First-principles data

* rhombohedral Sb2Te3, In on the Sb site: DD-RSH-CAM (remark: a further charge may be stable; this method missed its lab check) only stable charge state q 0.00 e
* pristine W(110), reaction Hf(NMe2)4 → C8H23HfN4* + H* (by C-H scission; Hf(NMe2)4 = tetrakis(dimethylamido)hafnium) at a full inhibitor layer of 1,2-ethanedithiol (bound by ethanedithiol → C2H4* + 2 S* + H2; 2.0 per nm²), less one molecule per cell,, 1.48 nm² periodic slab model: optB88-vdW//r2SCAN+rVV10 (remark: not checked against measurements) apparent barrier (transition state vs. separated reactants) -1.11 eV, activation barrier from the adsorbed state 0.34 eV, transition-state energy difference between the inhibited and uninhibited surfaces (inhibited − uninhibited, each at its best site) 1.81 eV, reaction energy before product desorption, relative to the separated reactants -1.40 eV
* gaseous Te2, name: ditellurium: ωB97X-D3(BJ) ZPE 0.018 eV, ω_harm 296 cm^-1
* amorphous SiO2 with 4.1 OH per nm², etch step (*O)2SiCl2 + HCl(g) + H2O(g) → (*O)SiCl3 + *OH + H2O(g) (HCl breaking the Si-O back bond, with H2O as the proton's relay; once the site has reacted with 1 HCl), at the Si that starts bonded to O at 1.60, O at 1.61, Cl at 2.02 and Cl at 2.04 Å, whose 1.61 Å bond breaks, 1.45 nm² cell: HSE06-D3(BJ)//r2SCAN+rVV10 (remark: one patch of a glass that a learned potential made; one site of one small amorphous model; the surface is metastable, as it has a lower form) calculated band gap of the thin slab before the reaction step, including surface states 7.42 eV, highest occupied orbital energy of the initial slab on the absolute vacuum scale -8.91 eV, lowest unoccupied level of the slab relative to the vacuum level before reaction -1.50 eV, calculated Eg (thin slab with surface states, after the step, any gaseous product desorbed) 7.48 eV, vacuum-referenced energy of the slab's highest occupied state after reaction and desorption of any volatile product -9.02 eV, vacuum-aligned lowest unoccupied level of the product slab, free of gaseous products -1.54 eV
* 6-atom Ni cluster on TiN(111) capped by 1 ML O occupying the N sites of the following layer, minimum-energy configuration found, non-reacted with the surface: RPBE (remark: the same calculation in r2SCAN+rVV10 missed its lab check; an idealized termination) binding energy per atom relative to isolated adatoms (positive = bound) 0.67 eV, E_(N−1) + E1 − EN (adsorbed clusters and isolated adatom) 0.64 eV, energy per atom relative to the bulk metal 1.55 eV, mean adsorption energy per atom relative to free atoms (positive = exothermic) 2.58 eV, energy cost of dividing into two surface-bound clusters with 3 and 3 atoms 1.46 eV
* Mg-Ge co-doped wurtzite GaN with 4.17% Mg and 4.17% Ge on the cation sites, unstressed single-domain crystal, disorder represented by a single Ga44Mg2Ge2N48 quasirandom cell: r²SCAN (remark: not checked against measurements) piezoelectric tensor component e33 0.75 C/m², piezoelectric tensor component e31 -0.41 C/m², piezoelectric tensor component e15 -0.29 C/m², e31,eff of a substrate-clamped thin film -0.59 C/m²
* non-crystalline InGaZnO4, O atom (bonded to 2 In and 1 Zn; 3.93 Å from the defect) at an O vacancy (charge +2; the missing O was bonded to 3 In; nearest metals In at 2.1 Å, In at 2.2 Å, In at 2.2 Å, Zn at 3.0 Å and In at 3.2 Å): r²SCAN (remark: such values missed their lab check; a learned potential made the glass) electric quadrupole coupling constant C_Q of the O-17 nucleus 2.76 MHz, electric-field-gradient (EFG) asymmetry η 0.34
* alpha-Al2O3 in R-3c, Nb on Al's site, charge +2, no free-carrier scattering, 1e20 defects/cm³, 300 K, relaxation-time approximation: PBEsol (partly with r2SCAN force constants) + T-matrix and Boltzmann transport (remark: the same calculation in r2SCAN missed its lab check on dopants that give free carriers; the defect's scattering is probably a little low; may not be converged in the phonon mesh) frequency up to which the spectral thermal conductivity integrates to 50% of κ_lat 4.3 THz, phonon mean free path at 50% cumulative thermal conductivity 41 nm
* orthorhombic Al6Re in Cmcm, monocrystalline with (001) top facet, current flow along [110], zero surface specularity: r2SCAN + a Boltzmann size-effect model (remark: not checked against measurements; its bulk resistivity comes from a calculation that missed its lab check) 295 K resistivity of a square nanowire, 5 nm × 5 nm cross-section 158 μΩ·cm, 295 K resistivity of a square nanowire, 10 nm × 10 nm cross-section 110 μΩ·cm, 295 K resistivity of a square nanowire, 20 nm × 20 nm cross-section 86.4 μΩ·cm
* 4H-CSi, carbon divacancy (V_C–V_C), 4H polytype, charge -1, spin 1/2, on the quasi-cubic site of C and the quasi-cubic site of C, about C1 symmetry, nucleus: C with 4 Si at 1.88 to 1.90 Å, 1.88 Å from the atom with the most spin: r2SCAN on HSE06 geometries ∫(ρ↑ − ρ↓) dV over the atom's Voronoi cell 0.037 electrons
* ZnF2(110) slab, reaction Zn* + CO(g) → Zn(CO)* at a top Zn atom (originally bonded to 5 F), in-plane supercell area: 1.65 nm2: r2SCAN+rVV10 (remark: not checked against measurements) reaction energy of the ligand uptake step -0.68 eV
* gaseous SiH2ClI: ωB97X-D3(BJ) total dipole moment 1.06 D
* bare Cu(111) versus amorphous SiO2 with 4.1 OH per nm², initial uptake of tetrakis(dimethylamido)zirconium after the inhibitor butanethiol (100 Pa; a layer with a one-molecule gap in each cell wherever it stays), precursor at 10 Pa: transition-state theory on rev-vdW-DF2//r2SCAN+rVV10 (no better than guessing on published processes) (remark: this method missed its lab check on sticking probabilities; first steps on ideal surfaces, not a film's selectivity; one patch of a glass that a learned potential made; the slab has a lower form; this approach missed its lab check on selectivity; uptake on SiO2 may be too high) log10[uptake rate on Cu(111) / uptake rate on SiO2] at 150 °C -33.9, log10[uptake rate on Cu(111) / uptake rate on SiO2] at 250 °C -29.0
* AlMe2Cl adsorbed on β-Si3N4(0001) with 6.0 Cl and 6.0 NH per nm², coverage 0.67 per nm², reacted: split into AlCH3Cl2 (with Cl from the surface, unbound) and CH3 (on Si), 1 Al-C bond opened: RPBE-D3//r2SCAN+rVV10 (remark: not checked against measurements; counts from the monomer, though the vapour can be largely dimers; other products may be lower) reactive chemisorption energy, gas-phase reference (negative = exothermic) -1.03 eV
* Rh(CH3C(O)CC(CH3)O) adsorbed on Al/Rh-terminated RhAl(110): rev-vdW-DF2 intra-adsorbate C–H bond length 1.18 angstrom, longest C–C bond in the adsorbed species 1.51 angstrom, maximum C-O bond length within the adsorbate 1.33 angstrom
* defective anatase TiO2 (12 f.u. cell, 4 Ti → Ta, 1 Ti vacancy), most stable configuration found, fully relaxed cell: PBEsol (remark: the same calculation in r2SCAN+rVV10 missed its lab check; the rutile cell can't hold a distortion that may lower it; these methods wrongly put other TiO2 phases below rutile) energy relative to rutile -49.1 meV per formula unit
* aqueous silicon nitride etch step in which water breaks the Si-N bond of the model cluster SiF3-N(SiH3)2 with the help of F⁻, associative alternative to the lowest reaction path identified, at 1 M etchant with 3 more explicit waters: ωB97M-V/SMD//B3LYP-D4 (remark: this method missed its lab check; ωB97M-V's Si-N barriers are far below those from measured etch rates) Gibbs free energy barrier at 25 °C (largest rise from the reactants or any preceding minimum) 73.8 kJ/mol
* bare Pnma-NiSi(010) (b < a, c), RuO4 adsorbed, 1.13 nm² periodic slab model: transition-state theory on rev-vdW-DF2//r2SCAN+rVV10 (remark: not checked against measurements; its electronic state is in doubt; the adsorbed molecule has a nearly broken bond; the slab has a lower form) kB T² d ln k_des/dT for molecular desorption at 250 °C 6.63 eV, 150 °C rate constant for desorption as the intact molecule, as log10(k/s⁻¹) -61.3, 250 °C rate constant for desorption as the intact molecule, as log10(k/s⁻¹) -46.2, 350 °C rate constant for desorption as the intact molecule, as log10(k/s⁻¹) -35.9, 450 °C rate constant for desorption as the intact molecule, as log10(k/s⁻¹) -28.6
* a-InGaZnO (In:Ga:Zn = 1:1:2), In atom (bonded to 5 O; to 6 O without the defect; 3.79 Å from the defect) at an O vacancy (charge 0; the missing O was bonded to 2 In and 1 Ga; nearest metals In at 2.0 Å, In at 2.4 Å, Ga at 2.6 Å, Zn at 3.1 Å and In at 3.8 Å): LAK on r2SCAN geometries (remark: such values missed their lab check, which had only other elements; a learned potential made the glass) C_Q (e²qQ/h) of ¹¹⁵In -136 MHz
* SiH2 adsorbed on Ni-terminated δ-Ni2Si(100) (axes b < a < c): RPBE//rev-vdW-DF2 (remark: the same calculation in rev-vdW-DF2 missed its lab check) E_form using SiH4 gas and H2 gas as references -0.76 eV
* aqueous conversion of [Y(SO4)(H2O)7]⁺ (square antiprismatic, singlet, ligand bound by 1 sulfuryl O) to [Y(SO4)(H2O)8]⁺ (tricapped trigonal prismatic, singlet, ligand bound by 1 sulfuryl O), balanced by liquid water; ligand, in any protonation state: sulfate: LC-ωPBE-D3(BJ)/SMD//B3LYP-D4 with no outer waters (remark: not checked against measurements) standard-state Gibbs free energy change (25 °C) 19.1 kJ/mol
* (110) face of silicon in which every outermost atom carries one hydrogen atom, reaction PCl3 → PCl2* + Cl* (opening one of the surface's Si-Si bonds), 1.25 nm² periodic slab model: optB88-vdW//r2SCAN+rVV10 (remark: not checked against measurements) energy of the adsorbed products relative to the separated reactants, with surface annealing 0.11 eV
* gaseous SbCl2(SMe)⁻, doublet, anion of: dichloro(methanethiolato)antimony: ωB97X-D3(BJ) Hirshfeld charge of the antimony atom 0.14 e, minimum Hirshfeld atomic charge q(Cl) -0.45 e, most positive chlorine Hirshfeld atomic charge -0.44 e, Hirshfeld charge on the methanethiolato ligand -0.25 e, Hirshfeld spin density on Sb 0.79, lowest Hirshfeld atomic spin density among the Cl atoms 0.04
* N on O's site in amorphous Ga-Zn oxide (Ga:Zn = 1:1), at an O site originally bonded to Ga at 1.92 Å, Ga at 1.96 Å, Zn at 2.00 Å, Zn at 2.21 Å, Fermi level at the conduction band minimum, against ½N2 and ½O2: HSE06 (relaxed in HSE06) (remark: a learned potential made the glass; not checked against measurements, and a related check on crystals missed; one site in one model) E_form, charge state +1 6.81 eV, E_form, charge state 0 4.84 eV, E_form, charge state -1 3.11 eV
* monoclinic HfO2, Ag on the Hf site, ground-state configuration in each charge state: DD-r2SCAN (remark: the supercell may bias an open shell's anisotropy; not checked against measurements) min eig(Pij), elastic dipole tensor, q = -2, EF − E_VBM = 0 (positive for expansion) 4.7 eV, intermediate principal double-force moment of the defect (elastic dipole, positive = expansive), charge -2, Fermi level at the top of the valence band 10.3 eV, highest elastic dipole principal value for the defect with charge -2, Fermi level at the top of the valence band (expansion positive) 16.7 eV
* electron-induced dipolar dissociation of gaseous InF2I into I⁻ and InF2⁺: PBE0-D3(BJ)//ωB97X-D3(BJ) (remark: not checked against measurements) thermodynamic energy threshold E_thr at 0 K 8.64 eV
* O diffusion along the coincidence interface of Cu(111) with N-terminated TiN(111), matched at 4:3 surface cells, rotated by 30°, TiN strained by -2.4% and -2.4%: RPBE (remark: the same calculation in r2SCAN missed its lab check; an idealized interface) energy of the segregated solute minus that at its most stable site in bulk Cu -0.47 eV
* C at a subsurface interstitial site of Al-terminated θ-CuAl2(001), 1.4 carbon atoms per nm², in the most stable of the sites lying 2.15 to 4.3 Å under the surface: r2SCAN+rVV10 on rescaled rev-vdW-DF2 geometries (remark: the same calculation in rev-vdW-DF2 missed its lab check on pure metals) C incorporation energy referenced to gaseous CH4 minus 2 H2 (negative means exothermic) 2.69 eV, energy relative to adsorbed C 0.50 eV
* the aqueous cleavage of the Si-N bond of SiF3-NHSiH3 (a cluster model of silicon nitride) by HF2⁻, 3 further explicit waters, etchant at 1 mol/L, associative path: r2SCAN-D4/SMD//B3LYP-D4 (remark: this method missed its lab check) free energy of the product complex with respect to the isolated reactants at 25 °C -86.8 kJ/mol
* single Al adatom on θ-TaN(0001), with a full layer of NH in the places of the next N, prior to any reaction with the substrate: PBEsol (remark: the same calculation in r2SCAN+rVV10 missed its lab check; an idealized termination) adsorption energy relative to the isolated gas-phase atom (positive = exothermic) 3.78 eV
* (2×2)-O_hcp/Ru(0001) at θ_O = 0.25, I atom (bonded to Si) of intact adsorbed SiH2I2, 0.99 nm⁻² coverage: r2SCAN ΔSCF on r2SCAN+rVV10 geometries (remark: its lab check passed, but had no case like this; at best metastable, as a reacted form is lower; a charge-transfer final state, so the main line may lie higher) I 3d5/2 binding energy (referenced to the Fermi level, calibrated to one measured line) 618.63 eV
* amorphous In-Ga-Zn oxide (In:Ga:Zn = 4:2:3), In atom (bonded to 5 O; 3.65 Å from the defect) at an O vacancy (charge 0; the missing O was bonded to 2 In, 1 Ga and 1 Zn; nearest metals In at 1.7 Å, Zn at 1.9 Å, In at 2.5 Å, Ga at 2.6 Å and Zn at 3.5 Å): r²SCAN (remark: not checked against measurements; a learned potential made the glass; it may ionize in a larger cell; with the core hole its sign may differ) In 1s BE shift (initial state only) vs. mean In BE of the defect-free film -0.02 eV, In 1s binding energy shift without final-state effects, relative to the same atom in the absence of the defect -0.04 eV